DFT results

formula  symmetry  functional  remark  result  lab value
Cs3F7Zr  No. 8  r²SCAN  -  average Bader charge of Cs 0.93 e; average Bader charge of Zr 2.87 e; average Bader charge of F -0.81 e  -
Ca6NZn2  No. 225  r²SCAN  -  formation energy from the elements -0.4 eV atom⁻¹  -
Mg4Ni  I4/m  r²SCAN  -  density of states at the Fermi energy 0.33 per eV per atom  -
Cl2I2Tc  No. 71  r2SCAN+rVV10  -  average electron effective mass 3.50 m_0  -
C6H6AgN3O5  No. 2  r2SCAN+rVV10 shifted to the HSE06 gap  -  refractive index for 589 nm light polarised at an angle of 25° to the a-axis 1.57; n(589 nm) at 24° from c 2.00; principal refractive index at 589 nm (26° from b) 2.04  -
AgCuPO4  P21/c  r²SCAN  -  electric field gradient V_zz at Ag -7.24 ×10²¹ V/m²; EFG asymmetry parameter η at the Ag site 0.80; electric field gradient V_zz at Cu -12.4 ×10²¹ V/m²; EFG asymmetry parameter η at the Cu site 0.35; magnitude of C_Q(Cu) 66.0 MHz; highest-frequency Cu NQR line 33.6 MHz  -
P2PbRb4Se8  No. 72  r2SCAN+rVV10  -  E_hull 0.0 meV/atom; cohesive energy E_c 3.23 eV atom⁻¹; volumetric mass density 4.48 g/cm³; E_form (SOC) -0.870 eV atom⁻¹  P2PbRb4Se8 (orthorhombic): density = 4.39 g/cm³ (calculated from X-ray cell)
Ir2AuSn4  R-3m  r²SCAN  -  compression modulus 121 GPa  -
Mn2NiTe6  No. 162  r2SCAN+rVV10  -  plasma frequency ω_p 3.54 eV; Fermi velocity v_F (rms) 5.51 ×10⁵ m/s; resistivity–mean free path product (ρλ) 23.1 ×10⁻¹⁶ Ω m²; minimum plasma frequency 3.42 eV; highest plasma frequency ω_p in any direction 3.78 eV; ρ × λ (best axis) 20.4 ×10⁻¹⁶ Ω m²  -
AlCaPt2Si  No. 119  r²SCAN  -  interband contribution to ε_2 at 3 eV 5.7; interband contribution to ε_2 at 5 eV 4.8  -
AgHfPd  No. 12  r²SCAN  -  L* value 72; CIE 1976 a* coordinate -2; CIELAB b* -2; colour coordinate C* (CIELAB) 3  -
BaBr6KLa  No. 163  r2SCAN+rVV10  -  magnitude of C_Q(Ba) 23.4 MHz; highest-frequency Ba NQR line 11.7 MHz; electric field gradient V_zz at La 1.16 ×10²¹ V/m²; EFG asymmetry parameter η at the La site 0.00; magnitude of C_Q(La) 5.76 MHz; highest-frequency La NQR line 1.23 MHz  -
Tl2Ca4O6(CO3)  Imm2  HSE  -  calculated E_g 2.5 eV  -
PtCu6Au3  P21/m  r²SCAN  -  worst-axis ρ_0λ 14.3 ×10⁻¹⁶ Ω m²  -
Ir3PdSb4Sr2  No. 115  r²SCAN  -  width of the hyperbolic region 0.00 eV; interband ε_2 averaged over 800–2500 nm 34  -
GaSn5Te6  C2/m  r2SCAN+rVV10  -  shortest Ga–Te bond length 3.07 Å; shortest Sn–Te bond length 3.12 Å  -
CaTe3Y2  No. 164  r2SCAN+rVV10  -  average Bader charge of Ca 1.44 e; average Bader charge of Y 1.64 e; average Bader charge of Te -1.57 e  -
ordered TiGe0.25Si0.75  No. 11  HSE  -  calculated E_g 0.0 eV  -
FeGaHf2  No. 123  r²SCAN  -  plasma frequency ω_p 2.88 eV; Fermi velocity v_F (rms) 3.57 ×10⁵ m/s; resistivity–mean free path product (ρλ) 22.9 ×10⁻¹⁶ Ω m²; minimum plasma frequency 1.93 eV; highest plasma frequency ω_p in any direction 3.26 eV; ρ × λ (best axis) 18.4 ×10⁻¹⁶ Ω m²  -
Sr4AsCl5  C2/m  r2SCAN+rVV10  -  electric field gradient V_zz at As -2.18 ×10²¹ V/m²; EFG asymmetry parameter η at the As site 0.80; magnitude of C_Q(As) 16.4 MHz; highest-frequency As NQR line 9.04 MHz  -
Y8SnGe3Te4  R-3m  r2SCAN+rVV10  -  volume-normalised absorption cross-section of a small spherical particle in water over 400–700 nm 14 μm²/μm³; volume-normalised absorption cross-section of a small spherical particle in water over 700–1350 nm 5.5 μm²/μm³  -
sodium thiocyanate  No. 62  r²SCAN  -  energy offset between the first and second valence bands 0.00 eV  -
Ga3Ir2RhZn3  No. 189  r²SCAN  -  plasma frequency ω_p 5.51 eV; Fermi velocity v_F (rms) 6.70 ×10⁵ m/s; resistivity–mean free path product (ρλ) 11.3 ×10⁻¹⁶ Ω m²; minimum plasma frequency 3.94 eV; highest plasma frequency ω_p in any direction 6.15 eV; ρ × λ (best axis) 9.38 ×10⁻¹⁶ Ω m²  -
La3O14PrZr4  No. 166  r2SCAN shifted to the HSE06 gap  4f levels left out  E_onset (direct absorption, α = 1/μm) 5.90 eV; calculated onset–gap separation (E_onset − E_gap) 0.39 eV; E_onset (direct absorption, α = 10/μm) 6.39 eV; linear absorption coefficient (direct transitions, 589 nm) 0.00 per μm; η_max of an ideal 0.5 μm thick solar cell (direct transitions only) 0.0 %  -
AlCuGa2Ir2Zr3  No. 38  r²SCAN  -  unscreened Drude ħω_p 3.52 eV; minimum unscreened plasma energy over polarizations 1.32 eV; lowest plasmon energy 16.54 eV; α_s (opaque sample) 42 %; visible light transmittance of a 10 nm film 21 %; width of the hyperbolic region 0.35 eV  -
Br2F8K  No. 12  r2SCAN+rVV10  -  conduction-band mass along the layers 14 m_0; electron DOS mass m_de 7.0 m_0; conduction-band effective DOS at room temperature 4.7e+20 cm⁻³; energy separation to the next conduction band of the same spin 3.45 eV; hole eff. mass 2.2 m_0; hole effective mass parallel to the layers 5.8 m_0  -
Cl4PdTl2  No. 123  r2SCAN+rVV10  -  electric field gradient V_zz at Tl 3.41 ×10²¹ V/m²; EFG asymmetry parameter η at the Tl site 0.96; electric field gradient V_zz at Cl 16.1 ×10²¹ V/m²; EFG asymmetry parameter η at the Cl site 0.10; magnitude of C_Q(Cl) 31.7 MHz; highest-frequency Cl NQR line 15.9 MHz  -
K8P2Po  No. 71  r2SCAN+rVV10  -  average electron effective mass 0.22 m_0  -
Pb6(BP4O16)(PO4)  P-4  r²SCAN  -  formation energy from the elements -2.1 eV atom⁻¹  -
La3Cu4Sn4  Immm  r²SCAN  -  Cu–Cu nearest-neighbor distance 2.52 Å; shortest Cu–Sn bond length 2.67 Å; shortest La–Sn bond length 3.16 Å  -
Ir2WZn  No. 123  r²SCAN  -  W-5d N(E_F) per eV per W atom 0.59; Ir-5d N(E_F) per eV per Ir atom 0.42; Zn-3d N(E_F) per eV per Zn atom 0.016  -
O30Ti19  No. 1  r2SCAN+U shifted to the HSE06 gap  -  long-wavelength limit of the optical refractive index n_∞ 2.63; high-frequency dielectric constant 6.91; index of refraction n for 589 nm light 2.87; zero-frequency electronic birefringence Δn(0) 0.150; birefringence value (Δn) at λ = 589 nm 0.359; E_onset (direct absorption, α = 1/μm) 1.39 eV  -